At the HSE06 hybrid DFT level, NbPt2Al5 (space group Fmmm) shows a density of states within about 0.4 eV of the Fermi level of 0.314 states/eV per atom.
At the r2SCAN meta-GGA level, a (101)-oriented surface of VFe<sub>2</sub>Pt<sub>3</sub> (space group P4/mmm) (thickness t = 10.5 Å) (remark: doubtful) shows a mean distance to the nearest neighbour of 2.585 Å, a distance between the film's outermost nuclei of 10.28 Å and a shortest distance between two atoms of 2.414 Å.